Calculated properties

Formula & Symmetry & Case & Theory & Remark & Result \\
\hline
Si dangling bond (backed by three O) with added CH3 near the interface of SiO2 on Si0.75Ge0.25(110) strained to Si & - & 4.3 Å into the amorphous SiO2 from interface 2 & HISS & one site in one model; shallow levels aren't counted; a lower structure may be missing & stable charge state for E_F from E_V to E_C in Si0.75Ge0.25 0.00 e \\
the gas-phase protolysis SiH2Cl2 + HBr → SiH2BrCl + HCl & - & - & ωB97M-V//ωB97X-D3(BJ) & this method missed its lab check on activation energies & enthalpic barrier at 298 K from infinitely separated reactants along the singlet reaction path 141.8 kJ/mol \\
hydroxylated (-111) face of monoclinic-phase ZrO2 bearing 4.5 bridging OH groups per square nanometer & - & C atom (in C16H41HfN4; bonded to 3 H and C; one of 8 alike) of reacted Hf(NEt2)4 (turned into C16H41HfN4 (with H from the slab, on O)), coverage 0.56 per nm² & r2SCAN ΔSCF on r2SCAN+rVV10 geometries & not checked against measurements; other products may be lower & core-level C 1s binding-energy shift (relative to C bonded to 3 H and C in gaseous Hf(NEt2)4) -0.32 eV; initial-state part of the C 1s shift (relative to C bonded to 3 H and C in gaseous Hf(NEt2)4) 0.29 eV; final-state (screening) part of the C 1s shift (relative to C bonded to 3 H and C in gaseous Hf(NEt2)4) -0.61 eV \\
TiAlN2 & I41/amd, no. 141 & vacancy-mediated Fe diffusion on the N sublattice, an ordered alloy & PBEsol on r2SCAN geometries & the same calculation in r2SCAN missed its lab check; a lower path may be missing & E_a for diffusion at constant c_v 2.27 eV \\
adsorbate-free β-Si3N4(0001) surface & - & band of the C-H stretch of CH3 bonded to Si (the higher in wavenumber of 2 such; one mode per cell) at the reacting site after the step SiMe3(NMe2) → SiMe3* + NMe2*, 1.5 nm² cell & r2SCAN+rVV10 & the product may have lower forms & average interatomic distance in the bonds that stretch 1.089 Å; Cartesian interatomic force constant along the bond 31.2 eV/Å² \\
hydroxylated α-cristobalite SiO2(101) with 4.9 single silanols per nm² & - & reaction O-Si(OEt)3* + H2O + H2O → O-Si(OH)(OEt)2* + EtOH + H2O (co-reactant's ligand exchange; following O-H* + Si(OEt)4 → O-Si(OEt)3* + EtOH; the grafted Si is bonded to one O of the surface), 1.63 nm² cell & transition-state theory on ωB97M-V//r2SCAN+rVV10 with a CCSD(T) cluster correction & r2SCAN+rVV10 missed its lab check on barriers; a lower path may exist & log k (base 10, s⁻¹) referenced to the adsorbed state, T = 100 °C -9.6; log k (base 10, s⁻¹) referenced to the adsorbed state, T = 200 °C -5.2; log k (base 10, s⁻¹) referenced to the adsorbed state, T = 300 °C -2.3; log k (base 10, s⁻¹) referenced to the adsorbed state, T = 400 °C -0.3 \\
amorphous In-Ga-Zn oxide (In:Ga:Zn = 1:2:1) & - & Zn atom (bonded to 4 O; 3.87 Å from the defect) at interstitial H (charge -1; as a hydroxyl; nearest metals Ga at 2.2 Å, Zn at 2.4 Å, Zn at 2.5 Å, Ga at 2.5 Å and Zn at 2.6 Å) & LAK on r2SCAN geometries & such values missed their lab check; a learned potential made the glass; metals trap two of the electrons, and in HSE06 such forms are almost never as stable as charge +1; includes a lasting rearrangement of the glass & ⁶⁷Zn NMR quadrupolar coupling parameter C_Q 16.7 MHz \\
amorphous 1:1:4 indium-gallium-zinc oxide & - & interstitial H (charge -1) & r2SCAN meta-GGA & not checked against measurements; a learned potential made the glass; without the cell's charged background, about 0.2 eV higher per unit of positive charge; with the core hole its sign may differ; some sites include a lasting rearrangement of the glass; most sites probably have a lower form & initial-state ΔE_B(O 1s) (mean for the defect's O neighbors within 4 Å, referenced to the same atoms in the defect-free cell, averaged over 24 sites) -0.08 eV; initial-state O 1s binding energy shift (averaged over O atoms within 4 Å of the defect, relative to the same atoms in the defect-free structure, minimum of 24 sites) -0.25 eV; maximum over 24 defect sites of the mean initial-state O 1s core-level binding-energy shift of O atoms within 4 Å of the defect, relative to the same atoms without the defect 0.10 eV \\
reduced-density amorphous InGaZnO4 (ρ = 5.24 g cm⁻³) & - & O atom (bonded to 1 Ga and 2 Zn; 2.98 Å from the defect) at an O vacancy (charge 0; the missing O was bonded to 2 Ga and 1 Zn; nearest metals Ga at 1.3 Å, Ga at 1.5 Å, Zn at 3.1 Å, Ga at 3.9 Å and In at 3.9 Å) & r2SCAN meta-GGA & not checked against measurements; a learned potential made the glass; with the core hole its sign may differ & initial-state ΔBE(O 1s) vs. the O mean in the defect-free film -0.06 eV; change in the atom's initial-state O 1s binding energy on introducing the defect 0.09 eV \\
pristine Re(0001) & - & ordered monolayer of the amine C18H39N (R-NH2 → RNH2*, R = octadecyl), 5.08 molecules per nm², 1 per cell & BEEF-vdW on rev-vdW-DF2 geometries & this kind of calculation missed its lab check; such changes were mostly too negative & Φ_coated − Φ_uncoated -3.07 eV \\
MgO & Fm-3m, no. 225 & Sc–Ti defect pair (Sc_Mg–Ti_Mg), in its lowest form at each charge & HSE06 hybrid DFT & the pair may not be bound; the supercell may bias an open shell's anisotropy; not checked against measurements & minimum principal component of the elastic dipole tensor, charge state +2, Fermi level at the valence band maximum (positive for expansion) 7.1 eV; intermediate principal value of the force dipole tensor (elastic dipole, positive for dilation of the crystal) in the +2 charge state, E_F at the valence band top 8.5 eV; P_1 in the +2 charge state for E_F = E_v (elastic dipole principal values ordered P_1 ≥ P_2 ≥ P_3, positive for dilatation of the crystal) 9.1 eV \\
α-quartz GeO2 & - & Hf–P defect pair (Hf_Ge–P_Ge), charge 0, spin 1/2, about C1 symmetry, nucleus: P with 4 O at 1.53 to 1.56 Å, part of the defect, 3.55 Å from the atom with the most spin & DD-PBE0 on HSE06 geometries & this charge is never the stable one; the isotropic part lacks core polarization & isotropic component of the phosphorus-31 hyperfine tensor -6.74 MHz; dipolar ³¹P hyperfine coupling T (A∥ = A_iso + 2T) 1.37 MHz \\